Benchmark for BaIrO3 (C2/c)

Density: calculated: r²SCAN+rVV10 9.28 g/cm³; DFT (r2SCAN) 9.15 g/cm³ | expt.: 9.17 g/cm³ (6H, crystallographic density)